polar orthorhombic Hf<sub>0.25</sub>Zr<sub>0.75</sub>O<sub>2</sub> (space group 29) with cation-site Gd at 12.5% and compensating O vacancies on 3.12% of the O sublattice, at zero stress, single quasirandom Zr<sub>21</sub>Hf<sub>7</sub>Gd<sub>4</sub>O<sub>62</sub> supercell without domain walls, tensor axes: 1 long axis, 3 along P (P = 0 in fluorite)
functional: r²SCAN+rVV10
remark: not checked against measurements; the polar phase is strongly distorted; a more distorted form of the stress-free polar phase is lower; uncertain, as one strain is very soft; linear only in small strains; functionals disagree widely
d33 piezoelectric coefficient: -1.7 pm/V

wurtzite AlN with Be on 6.25% of the cation sites and compensating vacancies on 2.08% of the N sites, zero stress, single Al<sub>45</sub>Be<sub>3</sub>N<sub>47</sub> SQS, monodomain state
functional: r²SCAN+rVV10
remark: this method missed its lab check
d33 piezoelectric coefficient: 5.6 pm/V
d31 piezoelectric coefficient: -2.2 pm/V
d15 piezoelectric coefficient: -2.4 pm/V
piezoelectric strain coefficient d33,f of a laterally clamped film, along c: 4.29 pm/V

wurtzite-structure ZnO with 25% of its cation sites occupied by Mg, zero stress, single Zn<sub>36</sub>Mg<sub>12</sub>O<sub>48</sub> SQS, monodomain state
functional: r²SCAN+rVV10
remark: this method missed its lab check
d33 piezoelectric coefficient: 14.3 pm/V
d31 piezoelectric coefficient: -6.8 pm/V
d15 piezoelectric coefficient: -12.2 pm/V
piezoelectric strain coefficient d33,f of a laterally clamped film, along c: 6.90 pm/V

wurtzite Al<sub>0.75</sub>Sc<sub>0.25</sub>N carrying Mg on the cation sublattice at 4.17% site occupancy and O on the anion sublattice at 4.17% site occupancy, zero stress, single Al<sub>34</sub>Sc<sub>12</sub>Mg<sub>2</sub>N<sub>46</sub>O<sub>2</sub> SQS, monodomain state
functional: DFT-r2SCAN
remark: the same calculation in r2SCAN+rVV10 missed its lab check
d33 piezoelectric coefficient: 15.7 pm/V
d31 piezoelectric coefficient: -5.9 pm/V
d15 piezoelectric coefficient: -2.6 pm/V
piezoelectric strain coefficient d33,f of a laterally clamped film, along c: 9.49 pm/V

wurtzite-structure ZnO with 75% of its cation sites occupied by Mg, zero stress, single Mg<sub>36</sub>Zn<sub>12</sub>O<sub>48</sub> SQS, monodomain state
functional: DFT-r2SCAN
remark: the same calculation in r2SCAN+rVV10 missed its lab check
d33 piezoelectric coefficient: 22.0 pm/V
d31 piezoelectric coefficient: -9.1 pm/V
d15 piezoelectric coefficient: -7.6 pm/V
piezoelectric strain coefficient d33,f of a laterally clamped film, along c: 10.55 pm/V

(Zn, Mo)-codoped w-GaN with Zn on 6.25% and Mo on 2.08% of cation sites, zero stress, single Ga<sub>44</sub>Zn<sub>3</sub>MoN<sub>48</sub> SQS, monodomain state
functional: r²SCAN+rVV10
remark: this method missed its lab check
d33 piezoelectric coefficient: 2.9 pm/V
d31 piezoelectric coefficient: -1.5 pm/V
d15 piezoelectric coefficient: -3.2 pm/V
piezoelectric strain coefficient d33,f of a laterally clamped film, along c: 2.09 pm/V

wurtzite AlN with Zn on 25% of the cation sites and Zr on 25% of the cation sites, stress-free, one quasi-random Al24Zn12Zr12N48 cell, single domain
functional: DFT-HSE06
remark: the same calculation in r2SCAN+rVV10 missed its lab check
d33 piezoelectric coefficient: 24.5 pm/V
d31 piezoelectric coefficient: -8.5 pm/V
d15 piezoelectric coefficient: -3.1 pm/V
piezoelectric strain coefficient d33,f of a laterally clamped film, along c: 13.92 pm/V

polar orthorhombic Hf<sub>0.5</sub>Zr<sub>0.5</sub>O<sub>2</sub> (space group 29) with cation-site Ga at 6.25% and compensating O vacancies on 1.56% of the O sublattice, at zero stress, single quasirandom Hf<sub>15</sub>Zr<sub>15</sub>Ga<sub>2</sub>O<sub>63</sub> supercell without domain walls, tensor axes: 1 long axis, 3 along P (P = 0 in fluorite)
functional: DFT (LDA)
remark: not checked against measurements
d33 piezoelectric coefficient: -2.0 pm/V
d31 piezoelectric coefficient: -0.3 pm/V
d32 piezoelectric coefficient: -2.9 pm/V
d15 piezoelectric coefficient: -1.5 pm/V
d24 piezoelectric coefficient: 14.1 pm/V
piezoelectric strain coefficient d33,f of a laterally clamped film, along c: -3.18 pm/V

polar orthorhombic (Pca21) HfO2 with Y on 3.12% of the cation sites and Nb on 3.12% of the cation sites, stress-free, one quasi-random Hf30YNbO64 cell, single domain, axis 1 the long one and 3 along the polarization as counted from fluorite
functional: DFT (LDA)
remark: not checked against measurements
d33 piezoelectric coefficient: -2.6 pm/V
d31 piezoelectric coefficient: -1.6 pm/V
d32 piezoelectric coefficient: -1.8 pm/V
d15 piezoelectric coefficient: -1.7 pm/V
d24 piezoelectric coefficient: 7.7 pm/V
piezoelectric strain coefficient d33,f of a laterally clamped film, along c: -3.76 pm/V

wurtzite-structure GaN with 16.7% of its cation sites occupied by Dy, zero stress, single Ga<sub>40</sub>Dy<sub>8</sub>N<sub>48</sub> SQS, monodomain state
functional: DFT (LDA)
remark: the same calculation in r2SCAN+rVV10 missed its lab check
d33 piezoelectric coefficient: 7.3 pm/V
d31 piezoelectric coefficient: -3.4 pm/V
d15 piezoelectric coefficient: -4.6 pm/V
piezoelectric strain coefficient d33,f of a laterally clamped film, along c: 4.56 pm/V

(Sr, Si)-codoped w-AlN with Sr on 8.33% and Si on 8.33% of cation sites, zero stress, single Al<sub>40</sub>Sr<sub>4</sub>Si<sub>4</sub>N<sub>48</sub> SQS, monodomain state
functional: r²SCAN+rVV10
remark: this method missed its lab check
d33 piezoelectric coefficient: 5.1 pm/V
d31 piezoelectric coefficient: -2.1 pm/V
d15 piezoelectric coefficient: -4.1 pm/V
piezoelectric strain coefficient d33,f of a laterally clamped film, along c: 3.71 pm/V

(Mg, Hf)-codoped w-AlN with Mg on 25% and Hf on 25% of cation sites, zero stress, single Al<sub>24</sub>Mg<sub>12</sub>Hf<sub>12</sub>N<sub>48</sub> SQS, monodomain state
functional: DFT-r2SCAN
remark: the same calculation in r2SCAN+rVV10 missed its lab check; uncertain, as one strain is very soft
d33 piezoelectric coefficient: 42.0 pm/V
d31 piezoelectric coefficient: -14.5 pm/V
d15 piezoelectric coefficient: -2.4 pm/V

polar o-ZrO<sub>2</sub> co-doped on the cation sublattice with Y (6.25%) and Ta (6.25%), at zero stress, single quasirandom Zr<sub>28</sub>Y<sub>2</sub>Ta<sub>2</sub>O<sub>64</sub> supercell without domain walls, tensor axes: 1 long axis, 3 along P (P = 0 in fluorite)
functional: DFT-PBEsol
remark: not checked against measurements
d33 piezoelectric coefficient: -2.6 pm/V
d31 piezoelectric coefficient: -2.6 pm/V
d32 piezoelectric coefficient: -2.8 pm/V
d15 piezoelectric coefficient: -3.0 pm/V
d24 piezoelectric coefficient: 10.0 pm/V
piezoelectric strain coefficient d33,f of a laterally clamped film, along c: -4.43 pm/V

(Mg, Mo)-codoped w-GaN with Mg on 6.25% and Mo on 2.08% of cation sites, zero stress, single Ga<sub>44</sub>Mg<sub>3</sub>MoN<sub>48</sub> SQS, monodomain state
functional: DFT-PBEsol
remark: the same calculation in r2SCAN+rVV10 missed its lab check
d33 piezoelectric coefficient: 3.3 pm/V
d31 piezoelectric coefficient: -1.7 pm/V
d15 piezoelectric coefficient: -3.3 pm/V
piezoelectric strain coefficient d33,f of a laterally clamped film, along c: 2.41 pm/V

wurtzite-structure Al<sub>0.67</sub>Sc<sub>0.33</sub>N with 16.7% of its cation sites occupied by Gd, zero stress, single Al<sub>24</sub>Sc<sub>16</sub>Gd<sub>8</sub>N<sub>48</sub> SQS, monodomain state
functional: DFT-r2SCAN
remark: the same calculation in r2SCAN+rVV10 missed its lab check
d33 piezoelectric coefficient: 31.0 pm/V
d31 piezoelectric coefficient: -11.9 pm/V
d15 piezoelectric coefficient: -2.9 pm/V
piezoelectric strain coefficient d33,f of a laterally clamped film, along c: 14.45 pm/V

(Be, Hf)-codoped w-AlN with Be on 12.5% and Hf on 12.5% of cation sites, zero stress, single Al<sub>36</sub>Be<sub>6</sub>Hf<sub>6</sub>N<sub>48</sub> SQS, monodomain state
functional: DFT (LDA)
remark: the same calculation in r2SCAN+rVV10 missed its lab check
d33 piezoelectric coefficient: 15.2 pm/V
d31 piezoelectric coefficient: -5.8 pm/V
d15 piezoelectric coefficient: -2.4 pm/V
piezoelectric strain coefficient d33,f of a laterally clamped film, along c: 9.60 pm/V